Computed values

- single arsenic vacancy near the interface of fully strained In$_{0.5}$Al$_{0.5}$As on (001)-oriented In$_{0.5}$Ga$_{0.5}$As, distance into In$_{0.5}$Ga$_{0.5}$As from interface 1: 6.6 Å, first coordination shell of 2 Ga and 2 In: HSE06 (remark: one site in one model; a metastable level; this method missed its lab check) E$_T$,vert(+3→+2) − E$_V$(In$_{0.5}$Ga$_{0.5}$As) 0.51 eV, energy gained by relaxing the defect in charge state +2 from the geometry of charge state +3 0.51 eV, mass-weighted displacement ΔQ between charge states +3 and +2 10.0 amu^½ Å